Computed values

Task: estimate the r²SCAN result for Pd₈CrMo₂ (C2/m, No. 12).
Answer: EFG V_zz (Mo) 1.87 ×10²¹ V/m², asymmetry parameter η of the Mo EFG tensor 0.46, magnitude of the Mo quadrupole coupling constant 0.995 MHz, highest pure quadrupole resonance frequency of molybdenum 0.287 MHz, EFG V_zz (Cr) -1.04 ×10²¹ V/m² and asymmetry parameter η of the Cr EFG tensor 0.96

Q: What does r²SCAN give for Zn₁₅Cu₂Sc₂ (R3̄m, No. 166)?
A: The smallest zinc–zinc separation d_min is 2.48 Å, the smallest copper–copper separation d_min is 2.58 Å and the distance between the nearest scandium and copper atoms is 2.96 Å.